Calculations on an Au_Pt center (site 2 of 2) in Pt3CuAl8 (#12) (1 of 9 replaced) with PBEsol (remark: doubtful) yield a substitution energy E_sub of 1.19 eV.
Calculations on an In_Ag^× center (next to 12 Ag) in Au3Ag5In4 (#156) (48 atoms per supercell) with r2SCAN yield a mean radial displacement of the defect's first coordination shell (positive outward) of 0.022 Å and a maximum change in position of a host atom of 0.049 Å.